Computed values

crystal & space group & system & functional & remark & result \\
\hline
zircon-type ZrSiO$_4$ & - & migration of the F interstitial, q=+1 & DFT (r2SCAN) & At the highest saddle the closed shell isn't the lowest electronic state; this method missed its lab check & migration barrier (along [0 1 0]) 1.71 eV \\
triclinic CaZrGeO$_5$ & P-1 & Ca vacancy diffusion, ion charge: 2, path: the easiest & HSE06 on a learned potential's paths & - & migration barrier 2.12 eV \\
tetragonal dizinc titanate & - & migration of the Zn interstitial, ion charge: 2, path: the easiest & HSE06 on a learned potential's paths & - & migration barrier 0.23 eV \\
Ga2O3 & C2/m & Co migration by the interstitial mechanism, β-phase, charge +1, unpaired electrons: 2 & hybrid DFT (HSE06) & - & migration barrier (along [0 1 0]) 0.08 eV \\
monoclinic zirconium(IV) oxide & P2$_1$/c & migration of the Pt interstitial, q=+2 & DFT (r2SCAN) & - & migration barrier (along [1 0 1]) 3.71 eV; upper bound on the migration barrier (in all three dimensions) 3.78 eV \\
cubic PbSn$_3$Te$_4$ & Pm-3m & Sn vacancy diffusion, ion charge: 2, path: the easiest & r²SCAN+rVV10 on a learned potential's paths & - & migration barrier 1.33 eV \\
hexagonal boron nitride & - & $\mathrm{V_{N}}$-mediated $\mathrm{O_{N}}$ diffusion, q=+2 & RPA+ on HSE06's orbitals & The guest and the vacancy have formal charges of one sign, so they may repel, and be kept together only by the definition; At the highest saddle the closed shell isn't the lowest electronic state; this method missed its lab check & migration barrier (within the (0 0 1) plane) 6.05 eV \\
Sc2O3 & Ia-3 & As migration by the interstitial mechanism, bixbyite, charge -1 & hybrid DFT (HSE06) & - & migration barrier (in all three dimensions) 1.16 eV \\
β-trisilicon tetranitride & - & $\mathrm{V_{N}}$-mediated $\mathrm{P_{N}}$ diffusion, q=+1 & RPA+ on HSE06's orbitals & At the highest saddle the closed shell isn't the lowest electronic state; this method missed its lab check & migration barrier (along [0 0 1]) 4.93 eV \\
indium monophosphide (InP) & - & $\mathrm{V_{P}}$-mediated $\mathrm{S_{P}}$ diffusion, q=0 & CCSD(T) embedded in RPA+ & The program warned of gap_may_close; The region's orbitals weren't clearly set apart from the rest in both structures, so the two regions may not be alike; The program warned of embedding_orbital_count_uncertain and gap_may_close; this method missed its lab check & migration barrier (in all three dimensions) 2.17 eV \\
zinc blende ZnS & - & migration of the Li interstitial, q=+1 & hybrid DFT (HSE06) & this method missed its lab check & migration barrier (in all three dimensions) 0.60 eV \\
Si2N2O & - & Ti migration by the interstitial mechanism, orthorhombic, charge +2, unpaired electrons: 2 & DFT (r2SCAN) & this method missed its lab check & migration barrier (along [0 0 1]) 0.90 eV \\
GaAs & - & La migration by the interstitial mechanism, zinc-blende, charge +3 & DFT (r2SCAN) & - & migration barrier (in all three dimensions) 1.29 eV \\
tetragonal titanium trialuminide (TiAl$_3$) & I4/mmm & migration of the Al interstitial, path: the easiest & r²SCAN on a learned potential's paths & - & migration barrier 0.92 eV \\
θ-aluminum(III) oxide & - & $\mathrm{V_{O}}$-mediated $\mathrm{Cl_{O}}$ diffusion, q=+1 & hybrid DFT (HSE06) & At the highest saddle the closed shell isn't the lowest electronic state; this method missed its lab check & migration barrier (along [0 1 0]) 4.70 eV \\
La2O3 & P-3m1 & H migration by the interstitial mechanism, hexagonal, charge -1 & DFT (r2SCAN) & - & migration barrier (within the (0 0 1) plane) 1.24 eV; upper bound on the migration barrier (in all three dimensions) 1.90 eV \\
aluminium arsenide (AlAs) & - & $\mathrm{V_{As}}$-mediated $\mathrm{S_{As}}$ diffusion, q=+2 & hybrid DFT (HSE06) & The guest and the vacancy have formal charges of one sign, so they may repel, and be kept together only by the definition; this method missed its lab check & migration barrier (in all three dimensions) 2.32 eV \\
germanium (Ge) & - & migration of the F interstitial, q=-1 & RPA+ on HSE06's orbitals & not checked against measurements & migration barrier (in all three dimensions) 0.68 eV \\
ZnSe & - & Hf migration by the interstitial mechanism, zinc-blende, charge +4 & RPA+ on HSE06's orbitals & In r2SCAN a form with the displaced host atom further from the guest, or the host further rearranged, lies up to 0.1 eV below the lowest compact form; this method missed its lab check & migration barrier (in all three dimensions) 0.95 eV \\
3C-carborundum & F-43m & $\mathrm{V_{Si}}$-mediated $\mathrm{Bi_{Si}}$ diffusion, q=-1, unpaired electrons: 2 & DFT (r2SCAN) & The final single points moved r2SCAN's barrier by +0.19 eV, so it depends on the k-points, or on which electronic state a run finds; At the lowest form or the saddle a carrier is only weakly bound, and spreads over much of the supercell; In HSE06 the form with 0 unpaired electrons is 0.09 eV lower, and its own barrier is 4.93 eV & migration barrier (in all three dimensions) 4.32 eV; top of the highest hop in which the guest moves 2.90 eV \\
α-quartz silicon(IV) oxide & P3$_2$21 & $\mathrm{V_{O}}$-mediated $\mathrm{C_{O}}$ diffusion, q=0, unpaired electrons: 2 & DFT (r2SCAN) & The r2SCAN search in the smaller supercell gave a path whose top lies 0.2 eV above this path's highest saddle in that same cell & migration barrier (in all three dimensions) 4.34 eV \\
rutile titanium(IV) oxide & P4$_2$/mnm & $\mathrm{V_{Ti}}$-mediated $\mathrm{Hf_{Ti}}$ diffusion, q=-4 & DFT (r2SCAN) & - & migration barrier (along [0 0 1]) 2.37 eV; top of the highest hop in which the guest moves 2.37 eV; upper bound on the migration barrier (in all three dimensions) 3.16 eV \\
tetragonal tantalum diboride (TaB$_2$) & I4$_1$/amd & B vacancy diffusion, path: the easiest & r²SCAN on a learned potential's paths & - & migration barrier 1.35 eV \\
gallium monophosphide (GaP) & - & migration of the Mn interstitial, q=0, unpaired electrons: 3 & DFT (r2SCAN) & - & migration barrier (in all three dimensions) 0.60 eV \\